Calculated properties

| Crystal | Space group | System | Method | Remark | Result | measured |
|---|---|---|---|---|---|---|
| AlB<sub>2</sub> | P6/mmm | Cr-for-Al substitution, dopant: Cr, 12.5% | hybrid DFT (HSE06) | - | electronic density of states near the Fermi level (within about 0.4 eV) 0.126 states/eV per atom; DOS spin polarization near E<sub>F</sub> -7.44 % | - |
| MnPd<sub>2</sub>Au | P4/mmm | neutral H in an interstitial position, 32-atom supercell, elemental reference states | DFT-PBEsol | - | formation energy 0.04 eV | - |
| K3RbCu2Au2Cl4Br8 | P-4m2 | - | DFT-PBEsol | doubtful: the cell and its end members may not have kept one structure | energy relative to the composition-weighted average of Rb<sub>2</sub>CuAuCl<sub>2</sub>Br<sub>4</sub> and K<sub>2</sub>CuAuCl<sub>2</sub>Br<sub>4</sub> in their I4/mmm forms 0.001 meV atom⁻¹ | - |
| C15 NbCr<sub>2</sub> | - | Ir-for-Cr substitution, 1/16 substitution | HSEsol | - | electronic density of states near the Fermi level (within about 0.4 eV) 0.788 states/eV per atom | - |
| PdCu<sub>6</sub>Zn | P-6m2 | Sn-for-Zn substitution, 1/6 substitution | optB88-vdW | - | electronic density of states near the Fermi level (within about 0.4 eV) 0.307 states/eV per atom | - |
| InP | P4<sub>2</sub>/mnm | (100) face, t<sub>film</sub> = 17.9 Å | DFT-PBEsol | - | calculated minimum direct band gap 1.003 eV | bulk InP (zincblende, F-43m): band gap 1.42 eV (0 K) |
| MgCN<sub>2</sub> | - | slab model of the (11-20) surface, ≈8 Å thick, Mg → Ba substitution at the outermost Mg sites | DFT-PBEsol | - | average nearest-neighbor distance 1.505 Å; vertical height h between the lowest and highest atoms 7.479 Å; substituent–host NN distance in the slab 2.603 Å | - |
| La<sub>4</sub>YSn<sub>3</sub> | I4/mcm | (101) face, t<sub>film</sub> = 13.9 Å | MACE-MPA-0 (machine-learned potential) | - | surface energy per unit area 0.77 J/m² | - |
| GaAl<sub>5</sub>As<sub>6</sub> | Pmm2 | neutral H in an interstitial position, calculated in a cell of 24 atoms | DFT-PBEsol | - | greatest distance moved by any host atom 0.523 Å | - |
| Ni3Sn-type La3Al | P63/mmc | (0001) surface, 13.4 Å film | hybrid DFT (HSE06) | doubtful: it includes the strain energy of another functional's geometry | surface energy per unit area 0.83 J/m² | - |
| Al2Zr2TeSe | P4mm | - | DFT (r2SCAN) | - | electronic density of states near the Fermi level (within about 0.4 eV) 0.640 states/eV per atom; energy relative to the composition-weighted average of AlZrTe and AlZrSe in their P4/nmm forms 13.90 meV atom⁻¹ | - |
| Au<sub>4</sub>AgCu<sub>2</sub> | Pbam | neutral Au-on-Ag antisite, calculated in a cell of 28 atoms | hybrid DFT (HSE06) | - | electronic density of states near the Fermi level (within about 0.4 eV) 0.257 states/eV per atom | - |
| full-Heusler ScAu<sub>2</sub>Al | - | (110) face, t<sub>film</sub> = 9.2 Å | MS-B86bl | - | WF 3.96 eV | - |
| double perovskite LiLa<sub>2</sub>ReO<sub>6</sub> | - | neutral Re monovacancy, calculated in a cell of 40 atoms | DFT (r2SCAN) | - | total spin magnetic moment of the cell 1 Bohr magnetons | - |
| AcCuF<sub>6</sub> | R-3m | (11-20) face, t<sub>film</sub> = 10.7 Å | DFT-PBEsol | - | magnetization M 0.25 μ_B/atom | - |
| Sc3Pt2Ga3 | P-62m | (10-10) surface, 6.1 Å film | r2SCAN+SOC | doubtful | electronic density of states near the Fermi level (within about 0.2 eV) 0.668 states/eV per atom | - |
| VSCl | C2/m | - | r2SCAN+D3(BJ) | - | mean interlayer distance 5.904 Å | - |
| PuPt<sub>2</sub>Si<sub>2</sub> | Cmme | - | DFT (LDA) | not the ground state | electronic density of states near the Fermi level (within about 0.4 eV) 1.813 states/eV per atom; DOS spin polarization near E<sub>F</sub> 71.38 %; highest spin moment of any atom 4.898 Bohr magnetons | - |
| SrInAlGe<sub>2</sub> | P3m1 | - | PET-MAD-S 1.6 (machine-learned potential) | - | volume per atom 25.1 Å^3/atom | - |
| PrMn<sub>2</sub>Ge<sub>2</sub> | I4/mmm | (100) face, t<sub>film</sub> = 3.9 Å | mBEEF | doubtful: it includes the strain energy of another functional's geometry | surface energy per unit area 1.19 J/m² | - |
| Ti<sub>3</sub>NbRu<sub>3</sub>Co | Amm2 | neutral Ru monovacancy (next to 2 Co, 2 Nb, 4 Ru and 6 Ti), calculated in a cell of 32 atoms | DFT (r2SCAN) | - | electronic density of states near the Fermi level (within about 0.4 eV) 0.511 states/eV per atom; DOS spin polarization near E<sub>F</sub> 31.29 %; total spin magnetic moment of the cell 5.367 Bohr magnetons; highest spin moment of any atom 1.597 Bohr magnetons | - |
| MoPt2Si2Ge | Pmc21 | - | hybrid DFT (HSE06) | doubtful: it includes the strain energy of another functional's geometry | E<sub>f</sub> -0.66 eV/atom | - |
| Li2NbO3 | C2/m | (010) surface, 8.8 Å film | HSE12+SOC | doubtful: it includes the strain energy of another functional's geometry | surface energy per unit area 1.72 J/m² | - |
| Y<sub>3</sub>CuO | Cmcm | (100) face, t<sub>film</sub> = 5.3 Å | DFT (r2SCAN) | - | WF 2.83 eV | - |
| MoCoNi<sub>2</sub> | I4/mmm | (100) face, t<sub>film</sub> = 8.7 Å | WC | - | WF 4.80 eV | - |
| Rh<sub>5</sub>Zn<sub>4</sub>Si | P4/mmm | (110) face, t<sub>film</sub> = 4.2 Å | DFT-PBEsol | - | surface energy per unit area 1.99 J/m² | - |
| SiO2 | P6322 | Fe substituting for Si, 1 in 12 | PBEsol+SOC | - | total spin magnetic moment of the cell 3.997 Bohr magnetons; highest spin moment of any atom 3.150 Bohr magnetons; highest atom-resolved orbital moment m<sub>L</sub> in absolute value 0.011 Bohr magnetons | - |
| Hf<sub>4</sub>Rh<sub>3</sub>Zn | I4/mmm | Ni-for-Rh substitution (14-fold site), 1/12 substitution | DFT (r2SCAN) | - | electronic density of states near the Fermi level (within about 0.4 eV) 0.648 states/eV per atom | - |
| Ni2In3Au5Ag2 | Imm2 | - | DFT (r2SCAN) | - | volume per atom 17.2 Å^3/atom | - |
| TaTe4I | P-1 | sheet, 1 layer | r2SCAN+D3(BJ) | - | cleavage energy 0.32 J/m² | - |
| Rh<sub>5</sub>Ni<sub>2</sub> | I4/mmm | - | DFT-PBEsol | - | electronic density of states near the Fermi level (within about 0.4 eV) 1.551 states/eV per atom; DOS spin polarization near E<sub>F</sub> -9.04 %; highest spin moment of any atom 0.401 Bohr magnetons | - |
| Ni<sub>3</sub>Bi<sub>2</sub>Te<sub>2</sub> | C2/m | - | PET-OMat-S (machine-learned potential) | - | E<sub>f</sub> -0.13 eV/atom | - |